Simulation summary

| Crystal | Space group | Case | Theory | Mean interatomic distance between scandium and its 4 nearest neighbouring atoms [Å] |
|---|---|---|---|---|
| ScInN2 | Pmn21 | 2 + 2 superlattice | r2SCAN meta-GGA | 2.108 |
| Sc2InAlN4 | Pm | - | r2SCAN meta-GGA | 2.089 |